DFT results

amorphous Si$_{3}$N$_{4}$, surface groups: 4.3 NH$_{2}$/nm² + 4.3 NH/nm², reaction N-H* + HfCp2Cl2 → N-Hf(C5H5)2Cl* + HCl (HfCp2Cl2 = dichlorobis(cyclopentadienyl)hafnium), surface cell area 1.16 nm², p = 10 Pa / transition-state theory on optB88-vdW//r2SCAN+rVV10 (remark: r2SCAN+rVV10 missed its lab check on sticking probabilities; its edge-sharing tetrahedra may be unusually reactive; one patch of a glass that a learned potential made; the adsorbed and transition states count from slightly different forms of the surface; the slab has a lower form) / Arrhenius activation energy E$_{a}$ with the adsorbed state as initial state, T = 250 °C 0.87 eV / lg(k/s⁻¹) for the reaction starting from the adsorbed state, 250 °C 3.1
SiOCH, modeled as methylated amorphous SiO$_{2}$ with 2.8 Si-CH$_{3}$ and 1.4 OH per nm², reaction O-H* + Ta(NtBu)(NMe2)3 → O-Ta(NtBu)(NMe2)2* + HNMe2 (Ta(NtBu)(NMe2)3 = (tert-butylimido)tris(dimethylamido)tantalum) at a full inhibitor layer of (dimethylamino)trimethylsilane (bound by SiMe3(NMe2) + H* → SiC3H9* + C2H7N; 0.7 per nm²), surface cell area 1.45 nm², p = 10 Pa / transition-state theory on HSE06-D3(BJ)//r2SCAN+rVV10 (remark: not checked against measurements; one patch of a glass that a learned potential made; the slab may have a lower form; with estimated vibrations) / Arrhenius activation energy E$_{a}$ with the adsorbed state as initial state, T = 250 °C 0.63 eV / lg(k/s⁻¹) for the reaction starting from the adsorbed state, 250 °C 6.6 / log10 of the rate constant of the reverse reaction in s⁻¹ at 250 °C 5.8 / log10 of the reactive sticking probability at 250 °C -3.8
amorphous HfO2 with 6.7 OH per nm², reaction O-H* + TiCl4 → O-TiCl3* + HCl, 1.19 nm² cell, gas at 10 Pa / transition-state theory on HSE06-D3(BJ)//r2SCAN+rVV10 (remark: r2SCAN+rVV10 missed its lab check on sticking probabilities; includes a surface proton's move; one patch of a glass that a learned potential made; the adsorbed molecule has a nearly broken bond) / Arrhenius activation energy E$_{a}$ with the adsorbed state as initial state, T = 250 °C 0.76 eV / lg(k/s⁻¹) for the reaction starting from the adsorbed state, 250 °C 5.5
hydroxylated monoclinic ZrO2(-111), with 4.5 bridging OH per nm², reaction O-H* + Ru(EtCp)2 → O-Ru(EtCp)* + EtCpH (Ru(EtCp)2 = bis(ethylcyclopentadienyl)ruthenium) at a full inhibitor layer of (dimethylamino)trimethylsilane (bound by SiMe3(NMe2) + H* → SiC3H9* + C2H7N; 3.0 per nm²), 1.33 nm² cell, gas at 10 Pa / transition-state theory on HSE06-D3(BJ)//r2SCAN+rVV10 (remark: not checked against measurements; from a constrained structure, not a true saddle; with estimated vibrations) / Arrhenius activation energy E$_{a}$ with the adsorbed state as initial state, T = 250 °C 6.16 eV / lg(k/s⁻¹) for the reaction starting from the adsorbed state, 250 °C -46.9 / log10 of the reactive sticking probability at 250 °C -59.9
bare Mo(110), reaction MoCl5 → MoCl4* + Cl* at a full inhibitor layer of methanethiol (bound by MeSH → CH3S* + ½ H2; 7.8 per nm²), less one molecule per cell,, 1.54 nm² cell, gas at 10 Pa / transition-state theory on r2SCAN+rVV10 (remark: not checked against measurements; each molecule is taken to wait as the bound ion; from a constrained structure, not a true saddle; the adsorbed precursor is ionized, so this holds only at about one per cell; the inhibitors move aside, over an unknown barrier; with estimated vibrations) / Arrhenius activation energy E$_{a}$ with the adsorbed state as initial state, T = 400 °C 0.96 eV / log10(A / s⁻¹) for the reaction from the adsorbed state at 400 °C 12.0 / lg(k/s⁻¹) for the reaction starting from the adsorbed state, 400 °C 4.8 / log10 of the site-normalised forward rate (s⁻¹) at 400 °C, reverse step neglected 4.0
Ru(0001) (clean surface), reaction Ru(C6H6)(chd) → C12H13Ru* + H* (by C-H scission; Ru(C6H6)(chd) = (benzene)(1,3-cyclohexadiene)ruthenium) at a full inhibitor layer of acetic acid (bound by AcOH → C2H3O2* + ½ H2; 7.6 per nm²), less one molecule per cell,, surface cell area 1.57 nm², p = 10 Pa / transition-state theory on rev-vdW-DF2//r2SCAN+rVV10 (remark: not checked against measurements; with estimated vibrations) / Arrhenius activation energy E$_{a}$ with the adsorbed state as initial state, T = 250 °C 2.36 eV / lg(k/s⁻¹) for the reaction starting from the adsorbed state, 250 °C -9.9 / log10 of the rate constant of the reverse reaction in s⁻¹ at 250 °C 8.7 / log10 of the reactive sticking probability at 250 °C -24.6
H-terminated 4H-SiC(0001) (one H per surface Si atom), reaction Si-H* + MoOCl4 → Si-(MoOCl4·H)*, surface cell area 0.98 nm², p = 10 Pa / transition-state theory on optB88-vdW//r2SCAN+rVV10 (remark: r2SCAN+rVV10 missed its lab check on sticking probabilities; an electron probably moves on adsorption; on the hexagonally stacked one of this polytype's two terraces) / Arrhenius activation energy E$_{a}$ with the adsorbed state as initial state, T = 250 °C 1.56 eV / lg(k/s⁻¹) for the reaction starting from the adsorbed state, 250 °C -3.4 / log10 of the site-normalised forward rate (s⁻¹) at 250 °C, reverse step neglected -11.6
amorphous Al2O3 with 7.2 OH per nm², reaction O-H* + SiHCl3 → O-SiHCl2* + HCl, 1.11 nm² cell, gas at 10 Pa / transition-state theory on rev-vdW-DF2//r2SCAN+rVV10 (remark: this method missed its lab check on sticking probabilities; includes a surface proton's move; one patch of a glass that a learned potential made; other bonds change too; the slab has a lower form) / Arrhenius activation energy E$_{a}$ with the adsorbed state as initial state, T = 250 °C 0.15 eV / lg(k/s⁻¹) for the reaction starting from the adsorbed state, 250 °C 11.4
W(110) (clean surface), reaction HfCp(NMe2)3 → C11H22HfN3* + H* (by C-H scission; HfCp(NMe2)3 = (cyclopentadienyl)tris(dimethylamido)hafnium) at a full inhibitor layer of HCOOH (bound by HCOOH → CHO2* + ½ H2; 7.4 per nm²), less one molecule per cell,, surface cell area 1.48 nm², p = 10 Pa / transition-state theory on rev-vdW-DF2//r2SCAN+rVV10 (remark: not checked against measurements; with estimated vibrations) / Arrhenius activation energy E$_{a}$ with the adsorbed state as initial state, T = 250 °C 0.85 eV / lg(k/s⁻¹) for the reaction starting from the adsorbed state, 250 °C 0.1 / log10 of the reactive sticking probability at 250 °C -11.9
Cu2O(100) with 5.6 bridging OH per nm² (a model of copper's native oxide), reaction RuCp2 → C10H9Ru* + H* (by C-H scission, and then H2O leaves to the gas, taking the surface's OH with it; RuCp2 = bis(cyclopentadienyl)ruthenium), 1.43 nm² cell, gas at 10 Pa / transition-state theory on r2SCAN+rVV10 (remark: this method missed its lab check on sticking probabilities; a lower path may exist) / Arrhenius activation energy E$_{a}$ with the adsorbed state as initial state, T = 250 °C 1.39 eV / log10(A / s⁻¹) for the reaction from the adsorbed state at 250 °C 12.8 / lg(k/s⁻¹) for the reaction starting from the adsorbed state, 250 °C -0.6 / log10 of the rate constant of the reverse reaction in s⁻¹ at 250 °C 10.1 / log10 of the reactive sticking probability at 250 °C -9.3
bare (100)-oriented Si surface reconstructed into a p(2×2) pattern of tilted dimers, reaction SiHCl3 → SiHCl2* + Cl*, surface cell area 1.18 nm², p = 10 Pa / transition-state theory on optB88-vdW//r2SCAN+rVV10 (remark: r2SCAN+rVV10 missed its lab check on sticking probabilities; a lower path may exist) / Arrhenius activation energy E$_{a}$ with the adsorbed state as initial state, T = 250 °C 0.23 eV / lg(k/s⁻¹) for the reaction starting from the adsorbed state, 250 °C 9.6 / log10 of the rate constant of the reverse reaction in s⁻¹ at 250 °C -8.2 / log10 of the reactive sticking probability at 250 °C -2.1
wurtzite CoO(0001) with 5.7 bridging OH per nm² (a model of cobalt's native oxide), reaction O-H* + Ru(tmm)(CO)3 → O-Ru(CO)3(tmm·H)* (Ru(tmm)(CO)3 = tricarbonyl(trimethylenemethane)ruthenium) at a full inhibitor layer of acetylacetone (enol) (bound by Hacac + OH* → C5H7O2* + H2O; 2.8 per nm²), 1.40 nm² cell, gas at 10 Pa / transition-state theory on HSE06-D3(BJ)//r2SCAN+rVV10 (remark: not checked against measurements; from a constrained structure, not a true saddle; other bonds change too; with estimated vibrations) / Arrhenius activation energy E$_{a}$ with the adsorbed state as initial state, T = 250 °C 2.48 eV / lg(k/s⁻¹) for the reaction starting from the adsorbed state, 250 °C -10.9 / log10 of the rate constant of the reverse reaction in s⁻¹ at 250 °C -5.9 / log10 of the reactive sticking probability at 250 °C -24.5
Cu(111) (clean surface), reaction [C4H9S]* + HfCpCl3 → Cl* + [C4H9S]Hf(C5H5)Cl2 (HfCpCl3 = trichloro(cyclopentadienyl)hafnium) at a full inhibitor layer of butanethiol (bound by BuSH → C4H9S* + ½ H2; 6.1 per nm²), surface cell area 1.48 nm², p = 10 Pa / transition-state theory on rev-vdW-DF2//r2SCAN+rVV10 (remark: not checked against measurements; a surface atom is drawn up, over an unknown barrier; an inhibitor lifts off the surface, over an unknown barrier; from a constrained structure, not a true saddle; with estimated vibrations) / Arrhenius activation energy E$_{a}$ with the adsorbed state as initial state, T = 250 °C 3.07 eV / lg(k/s⁻¹) for the reaction starting from the adsorbed state, 250 °C -16.9 / log10 of the reactive sticking probability at 250 °C -32.4
clean TiN(100), reaction [C2H3O2]* + MoO2Br2 → Br* + [C2H3O2]MoO2Br* at a full inhibitor layer of acetic acid (bound by AcOH → C2H3O2* + ½ H2; 5.6 per nm²), surface cell area 1.78 nm², p = 10 Pa / transition-state theory on rev-vdW-DF2//r2SCAN+rVV10 (remark: not checked against measurements; from a constrained structure, not a true saddle; the adsorbed precursor is ionized, so this holds only at about one per cell; the constraint may raise the top; with estimated vibrations) / Arrhenius activation energy E$_{a}$ with the adsorbed state as initial state, T = 400 °C 1.44 eV / lg(k/s⁻¹) for the reaction starting from the adsorbed state, 400 °C 0.3 / log10 of the site-normalised forward rate (s⁻¹) at 400 °C, reverse step neglected -8.8